{"compound": "orthorhombic Si7C5Ge2", "space_group": "Imm2", "system": "P replacing Ge, 1 in every 4 substituted", "method": "DFT-LDA", "average DOS within approximately ±0.4 eV of the Fermi level [states/eV per atom]": 0.105}
{"compound": "rhombohedral Hf5N4", "space_group": "R-3m", "system": "C replacing N (site 2 of 2), 1 in every 16 substituted", "method": "HSE", "ΔE_sub [eV]": 0.97}
{"compound": "hexagonal Nb3S4", "space_group": "P6_3/m", "system": "Mo replacing Nb, 1 in every 12 substituted", "method": "DFT-LDA", "remark": "doubtful: it includes the strain energy of another functional's geometry", "ΔE_sub [eV]": 0.99}
{"compound": "Zr5GeSb3", "space_group": "P63/mcm", "system": "Bi substituting for Sb, 1 in 12", "method": "r2SCAN+D3(BJ)-ATM", "average DOS within approximately ±0.4 eV of the Fermi level [states/eV per atom]": 0.448}